Calculated properties

We ran r2SCAN+rVV10 on PtAsTe4 in C2/m and found that its Im ε_inter at ħω = 3 eV is 11 and its Im ε_inter at ħω = 5 eV is 4.8. We ran r2SCAN on Pt2Rh2Ru in Immm and found that its Im ε_inter at ħω = 0.5 eV is 206, its Im ε_inter at ħω = 0.75 eV is 168, its Im ε_inter at ħω = 1 eV is 93, its Im ε_inter at ħω = 1.25 eV is 61, its Im ε_inter at ħω = 1.5 eV is 44 and its Im ε_inter at ħω = 2 eV is 30. When AlMo6Si in Pm-3 is calculated with r2SCAN, the Im ε_inter at ħω = 3 eV is 24 and the Im ε_inter at ħω = 5 eV is 14. When CaMg2Ag2Sn2 in R-3m is calculated with r2SCAN, the Im ε_inter at ħω = 0.5 eV is 8.5, the Im ε_inter at ħω = 0.75 eV is 3.3, the Im ε_inter at ħω = 1 eV is 5.3, the Im ε_inter at ħω = 1.25 eV is 10, the Im ε_inter at ħω = 1.5 eV is 16 and the Im ε_inter at ħω = 2 eV is 21. When Sc4RuInGa2 in R-3m is calculated with r2SCAN, the Im ε_inter at ħω = 3 eV is 18 and the Im ε_inter at ħω = 5 eV is 8.8. When GeInPd2Sr in P4/nmm is calculated with r2SCAN, the Im ε_inter at ħω = 3 eV is 5.9 and the Im ε_inter at ħω = 5 eV is 6.0. We ran r2SCAN on VMnFeGe in F-43m and found that its Im ε_inter at ħω = 3 eV is 27 and its Im ε_inter at ħω = 5 eV is 11. When Ag5Ca2Zn4 in Immm is calculated with r2SCAN, the Im ε_inter at ħω = 3 eV is 4.8 and the Im ε_inter at ħω = 5 eV is 3.9. We ran r2SCAN on Au2LaMg2Zn2 in R-3m and found that its Im ε_inter at ħω = 0.5 eV is 62, its Im ε_inter at ħω = 0.75 eV is 45, its Im ε_inter at ħω = 1 eV is 25, its Im ε_inter at ħω = 1.25 eV is 18, its Im ε_inter at ħω = 1.5 eV is 12 and its Im ε_inter at ħω = 2 eV is 11. We ran r2SCAN on Ag3AuPd2 in P-3m1 and found that its Im ε_inter at ħω = 3 eV is 7.8 and its Im ε_inter at ħω = 5 eV is 4.3. We ran r2SCAN on Ti2Cu4Zn in Immm and found that its Im ε_inter at ħω = 0.5 eV is 67, its Im ε_inter at ħω = 0.75 eV is 55, its Im ε_inter at ħω = 1 eV is 50, its Im ε_inter at ħω = 1.25 eV is 36, its Im ε_inter at ħω = 1.5 eV is 31 and its Im ε_inter at ħω = 2 eV is 21. When Sr6Ag5Ga in Immm is calculated with r2SCAN, the Im ε_inter at ħω = 0.5 eV is 77, the Im ε_inter at ħω = 0.75 eV is 35, the Im ε_inter at ħω = 1 eV is 14, the Im ε_inter at ħω = 1.25 eV is 9.5, the Im ε_inter at ħω = 1.5 eV is 5.4 and the Im ε_inter at ħω = 2 eV is 6.3.